Simulation summary

## Pt2Pd2GeSi3 in Pm, keeping the Pd2Ni2GeSi3 lattice
r2SCAN+rVV10 results
DOS near EF (about ±0.2 eV): 0.248 states/eV per atom

## rhombohedral bismuth in R-3m, 3 GPa
DFT-LDA results
remark: doubtful
DOS near EF (about ±0.2 eV): 0.067 states/eV per atom

## VBiPb2O6 in P4/mmm
PBEsol+U results
remark: not the ground state
net spin moment: 0.10 μ_B/atom

## CdPTe3 in C2/m, +3.6% biaxial strain parallel to (001)
PBE+D3(BJ) results
energy difference ΔE with respect to the unstrained lattice: 16.65 meV atom⁻¹
⟨σ∥⟩ (tension positive): 2.423 GPa